Computed values

Task: estimate the r2SCAN+U+rVV10 result for BaVO3 (space group Cmc21).
Answer: theoretical smallest valence-to-conduction band separation at the same k-point 2.00 eV